According to DFT-LDA, hexagonal TaOsP (P-62m, No. 189) has an electronic density of states near the Fermi level (within about 0.2 eV) of 0.795 states/eV per atom.